Simulation summary

Formula	Space group	System	Theory	Result
CsScGeBr6	P312	at 1 GPa	r²SCAN	a-axis lattice constant 7.023 Å; c 7.758 Å; calculated density 3.658 g/cm³; average nearest-neighbor distance ⟨d_NN⟩ 2.755 Å; minimum first-shell coordination distance d_min of Br 2.647 Å; maximum distance from Br to its first-shell neighbors 2.772 Å
Nb10SnPb	C2/m	-2.25% uniaxial strain along [100]	HSE06	calculated bandgap energy 0.00 eV